Calculated properties

DD-PBE0 on HSE06 geometries predicts that a Sn$_\text{Ga}$-Mn$_\text{Ga}$ pair in wurtzite gallium(III) nitride in P6$_{3}$mc (charge 0, spin 5/2, about C1 symmetry, nucleus: Mn with 4 N at 2.05 to 2.09 Å, part of the defect and with the most spin) (remark: not checked against measurements) has a ⁵⁵Mn quadrupole coupling constant C$_{Q}$ of 15.9 MHz. DD-PBE0 on HSE06 geometries predicts that the point defect Mn$_\text{Ga}$ in zincblende gallium(III) arsenide in F$\bar{4}$3m (charge -1, spin 5/2, about Td symmetry, nucleus: Mn with 4 As at 2.51 Å, part of the defect and with the most spin) (remark: not checked against measurements) has a ⁵⁵Mn quadrupole coupling constant C$_{Q}$ of 0.00 MHz.